DFT results

Q: What does TM give for Bi at the In position in Ni3Sn-type Ti3In (1 in 6)?
A: The average DOS within approximately ±0.4 eV of the Fermi level is 1.188 states/eV per atom.

Task: estimate the DFT (r2SCAN) result for a neutral Sr vacancy (site 1 of 2) in Sr3TiFe2O9 [P-3m1] (45-atom cell).
Answer: average DOS within approximately ±0.4 eV of the Fermi level 0.192 states/eV per atom, total magnetic moment per cell 22.02 Bohr magnetons and maximum spin magnetic moment on a single atom 3.090 Bohr magnetons

Task: estimate the hybrid DFT (HSE06) result for Sb at the Ta position in Ba3Ta4O12 [Im-3m] (1 in 8).
Answer: average DOS within approximately ±0.4 eV of the Fermi level 0.079 states/eV per atom

Task: estimate the hybrid DFT (HSE06) result for neutral Ir on the Al site (next to 6 Al, 4 Cu and 3 Ir) in IrAgCu2Al4 [P3m1] (32-atom cell).
Answer: average DOS within approximately ±0.4 eV of the Fermi level 0.234 states/eV per atom